DFT results

r2SCAN meta-GGA predicts that Y3Ir [Pnma] has a bare Drude plasma energy of 1.77 eV, a lowest unscreened intraband plasma energy over electric-field directions of 1.68 eV, a lowest plasmon frequency of 12.85 eV, a Q_LSP (−ε′/ε″) at 633 nm of 0.11, a fraction of incident sunlight absorbed by an opaque specimen of 46 % and a visible transmittance T_vis at a film thickness of 10 nm of 32 %. r2SCAN meta-GGA gives HfZr6Ti [Amm2] an ε_2^inter(3 eV) of 16 and an ε_2^inter(5 eV) of 8.0.